Simulation summary

formula; space group; system; theory; remark; result
GaN (gallium nitride); -; Ca–Mg defect pair (Ca_{Ga}–Mg_{Ga}), most stable configuration of each charge state; DFT (r2SCAN); not checked against measurements; "transition level above valence band (0/-1) 0.20 eV; pressure coefficient of the transition level's height above the valence band (0/-1) 1 meV/GPa; pressure coefficient of the transition level's depth below the conduction band (0/-1) 35 meV/GPa"
4H-silicon carbide; P63mc, No. 186; P–S defect pair (P_{Si}–S_{C}), most stable configuration of each charge state; hybrid DFT (HSE06); "the pair may not be bound; not checked against measurements"; "transition level above valence band (+2/+1) 1.34 eV; pressure coefficient of the transition level's height above the valence band (+2/+1) 6 meV/GPa; pressure coefficient of the transition level's depth below the conduction band (+2/+1) -3 meV/GPa"
alpha-alumina; -; F–H defect pair (F_{O}–H_{i}), total spin moment of 1 μB in the +3 charge state and 0 μB in the +2 charge state, with a metastable structure in the +3 charge state; DD-r²SCAN; the pair isn't bound at some charges; "transition level above valence band (+3/+2) 1.17 eV; transition level below conduction band (+3/+2) 8.98 eV"
Mg1 Se2 Zn1; P-4m2, No. 115; interstitial F atom (F_{i}), ordered alloy; hybrid DFT (HSE06); "a lower state may be missing; the host's gap may be too narrow; this method missed its lab check"; "transition level above valence band (+1/-1) 0.80 eV; transition level below conduction band (+1/-1) 2.14 eV"
hafnon (hafnium silicate); -; Sn replacing Hf (Sn_{Hf}), total magnetic moment 1 μB for q = -1 and 0 μB for q = -2; HISS; "one charge is never the lowest (negative U); this method missed its lab check"; "transition level above valence band (-1/-2) 5.79 eV; transition level below conduction band (-1/-2) 2.42 eV"
interstitial molybdenum within the layer of free-standing single-layer 2H-WS2; -; -; hybrid DFT (HSE06); "the same atoms are lower as another defect; such values missed their lab check"; "transition level above valence band (+1/0) 0.24 eV; transition level below conduction band (+1/0) 2.12 eV; transition level relative to the vacuum level (+1/0) -5.88 eV"
one N atom replacing one O atom in amorphous Ga-Zn oxide (Ga:Zn atomic ratio 1:1); -; at an O position whose bonds measured 1.86 and 1.87 Å to Ga and 1.93 Å to Zn before the defect was introduced; hybrid DFT (HSE06); "a learned potential made the glass; not checked against measurements, and a related check on crystals missed; one site in one model"; transition level above valence band (+1/-1) 1.45 eV
CdTe (cadmium telluride); -; Cr replacing Cd (Cr_{Cd}), total magnetic moment 3 μB for q = +1 and 4 μB for q = 0; DFT (r2SCAN); this method missed its lab check; "transition level above valence band (+1/0) 0.21 eV; transition level below conduction band (+1/0) 0.97 eV"
tetragonal strontium titanate; -; Hg replacing Ti (Hg_{Ti}), total magnetic moment 1 μB for q = -1 and 0 μB for q = -2; DFT (r2SCAN); "one charge is never the lowest (negative U); depends on the cell's size; may include a distortion of the host itself; this method missed its lab check"; "transition level above valence band (-1/-2) 0.61 eV; transition level below conduction band (-1/-2) 1.69 eV"
InAlP2; P-4m2; Fe on Al's site; r²SCAN with HSE06 band edges; "less sure for a partly filled d or f shell; a charge may not be stable; this method missed its lab check"; "transition level above valence band (-1/-2) 2.17 eV; transition level below conduction band (-1/-2) 0.10 eV"
beta-Ga2O3; C2/m; Br on O's site, on the O site with 3 Ga neighbours at a mean 1.91 Å, net spin 0 μB at charge +3 and 1 μB at charge +2; hybrid DFT (HSE06); one charge is never the lowest (negative U); "transition level above valence band (+3/+2) 0.59 eV; transition level below conduction band (+3/+2) 3.62 eV"
Ge (germanium); -; As–Bi defect pair (As_{Ge}–Bi_{Ge}), total magnetic moment 1 μB for q = +1 and 0 μB for q = 0; DD-r²SCAN; "one charge is never the lowest (negative U); it has rearranged away from the named sites"; "transition level above valence band (+1/0) 0.19 eV; transition level below conduction band (+1/0) 0.52 eV"
single added Ir atom in borophosphosilicate glass of composition B:P:Si = 3:2:14; -; average of the lowest-energy sites of the cells; HSE06 on r²SCAN geometries; "not checked against measurements; the glass is a bond-switching model"; "transition level above valence band (+3/+2) 0.30 eV; transition level above valence band (+2/+1) 1.98 eV; transition level above valence band (+1/0) 2.99 eV; transition level above valence band (0/-1) 4.75 eV"
cubic BAs; F-43m; Rh on B's site; DD-RSH-CAM; less sure for a partly filled d or f shell; "transition level above valence band (+1/0) 0.64 eV; transition level below conduction band (+1/0) 1.16 eV; transition level above valence band (0/-1) 1.48 eV; transition level below conduction band (0/-1) 0.32 eV"
MgZn7Se8; F-43m; Sb on Zn's site, an ordered alloy, on the 4b site with 4 Se neighbours at a mean 2.47 Å; r²SCAN with HSE06 band edges; "a charge may not be stable; the host's gap may be too narrow"; "transition level above valence band (0/-1) 2.41 eV; transition level below conduction band (0/-1) 0.08 eV"
Si2CN4 (silicon carbodiimide nitride); Aea2, No. 41; interstitial Ta atom (Ta_{i}); DD-RSH-CAM; "a lower state may be missing; spin-orbit coupling matters here, and is left out; less sure for a partly filled d or f shell; a charge may not be stable; the carriers may be the host's own; this method missed its lab check"; "transition level above valence band (+4/+3) 1.11 eV; transition level below conduction band (+4/+3) 6.35 eV; transition level above valence band (-3/-4) 7.43 eV; transition level below conduction band (-3/-4) 0.03 eV"
zinc-blende ZnS; -; interstitial H atom (H_{i}), total magnetic moment 1 μB for q = 0 and 0 μB for q = -1; DD-r²SCAN; one charge is never the lowest (negative U); "transition level above valence band (0/-1) 1.95 eV; transition level below conduction band (0/-1) 1.99 eV"
α-quartz GeO2; P3121; interstitial Mo; r²SCAN with HSE06 band edges; "a lower state may be missing; less sure for a partly filled d or f shell; an unsure finite-size correction; a charge may not be stable; the host's gap may be too narrow"; "transition level above valence band (+3/+2) 2.95 eV; transition level below conduction band (+3/+2) 2.53 eV; transition level below conduction band (+2/+1) 2.37 eV"
alpha-bismuth telluride; -; B replacing Te (B_{Te}), occupying the 6c position, with site-to-neighbor distances to 3 Bi and 2 Te averaging 3.36 Å; r²SCAN+rVV10 with HSE06 band edges; "spin-orbit coupling matters here, and is left out; an unsure finite-size correction; this method missed its lab check"; "transition level above valence band (+5/+4) 0.31 eV; transition level below conduction band (+5/+4) 0.53 eV"
2H-molybdenum disulfide; P63/mmc, No. 194; F replacing S (F_{S}), total magnetic moment 0 μB for q = +1 and 1 μB for q = 0; HISS; this method missed its lab check; "transition level above valence band (+1/0) 0.45 eV; transition level below conduction band (+1/0) 0.87 eV"
one excess Sn atom in amorphous Si-rich silicon nitride (SiN) hydrogenated to 13 at.% H; -; average of the lowest-energy sites of the cells; DD-PBE0 on r²SCAN geometries; "not checked against measurements; the glass is a bond-switching model"; transition level above valence band (+2/0) 1.33 eV
Al2 As1 Sb1; P-4m2, No. 115; O replacing As (O_{As}), ordered alloy; hybrid DFT (HSE06); "spin-orbit coupling matters here, and is left out; this method missed its lab check"; "transition level above valence band (+1/-1) 0.75 eV; transition level below conduction band (+1/-1) 0.59 eV"
rhombohedral yttrium oxyfluoride; R-3m, No. 166; As replacing O (As_{O}); G0W0 from r²SCAN + r²SCAN relaxation energies; "the host's gap may be too narrow; not converged with the cell's size; not checked against measurements"; transition level above valence band (+3/+1) 3.46 eV
rhombohedral BaTiO3; R3m; interstitial Ta; r²SCAN with HSE06 band edges; "a lower state may be missing; spin-orbit coupling matters here, and is left out; less sure for a partly filled d or f shell; an unsure finite-size correction; the host's gap is unsure; the guest may have taken a host atom's site"; "transition level above valence band (+5/+4) 1.65 eV; transition level below conduction band (+5/+4) 2.31 eV"